DFT results

r²SCAN+SOC run on La2N2S (C2/c) finished: valence spin splitting = 0.00 meV, valence spin splitting coefficient α = 0.00 eV Å, conduction spin splitting = 0.00 meV, conduction spin splitting coefficient α = 0.00 eV Å
r²SCAN+rVV10 run on monoclinic C₁₇H₁₆INO₂ (P2₁, No. 4) finished: hole mass (along b) = 4.1 m_e
r²SCAN run on maghrebite (MgAl₂(AsO₄)₂(OH)₂·8H₂O) finished: electron density of states mass = 0.51 m_e, effective density of conduction states at 300 K = 9.2e+18 per cm³, distance to the next conduction band = 1.20 eV, hole mass = 6.7 m_e, hole density of states mass = 5.9 m_e, effective density of valence states at 300 K = 3.6e+20 per cm³
r²SCAN+rVV10 run on TlFeUSe3 (Cmcm) finished: plasma frequency = 1.68 eV, rms Fermi velocity = 2.39 ×10⁵ m/s, resistivity times mean free path = 45.9 ×10⁻¹⁶ Ω m², lowest plasma frequency = 0.58 eV, highest plasma frequency = 2.17 eV, resistivity times mean free path along best axis = 27.5 ×10⁻¹⁶ Ω m²
r²SCAN run on tetragonal Sr₅MgGa₂ (I4/mcm, No. 140) finished: energy of formation = -0.3 eV/atom
r²SCAN+U run on monoclinic Mn₆O₅F₇ (C2, No. 5) finished: net moment = 0.0 μB/atom
r²SCAN run on monoclinic Y₂IrGa₃ (Cm, No. 8) finished: mean Bader charge (Y) = 1.67 e, mean Bader charge (Ir) = -1.89 e, mean Bader charge (Ga) = -0.49 e
r²SCAN+U run on trirutile-type lithium hexafluoromolybdate(IV) finished: mean Bader charge (Li) = 0.92 e, mean Bader charge (Mo) = 2.64 e, mean Bader charge (F) = -0.75 e
r²SCAN run on half-Heusler MnAuSb finished: shear modulus = 22.7 GPa, Young's modulus = 62.7 GPa, Poisson ratio = 0.38, density = 9.40 g/cm³, hydrostatic bulk modulus = 87.4 GPa, universal anisotropy index = 1.2
r²SCAN+U run on triclinic ScHfV₂O₆ (P1, No. 1) finished: elastic constant (C44) = 97.6 GPa, elastic constant (C55) = 93.5 GPa, elastic constant (C66) = 76.6 GPa, elastic constant (C14) = -4.4 GPa, elastic constant (C15) = 0.2 GPa, elastic constant (C16) = -4.1 GPa
r²SCAN run on triclinic Ag₂AuSn₂ (P1̄, No. 2) (remark: metallic, and in good metals electrons carry most of the heat) finished: bulk over shear modulus = 4.18, longitudinal sound speed = 3.01 km/s, transverse sound speed = 1.28 km/s, mean sound speed = 1.45 km/s, Debye temperature = 154 K, minimum lattice thermal conductivity = 0.39 W/(m K)
r²SCAN run on rhombohedral Cs₂LaMg₃F₁₂ (R3̄m, No. 166) finished: magnetisation = 0.040 T, spin polarisation at Fermi level = -100 %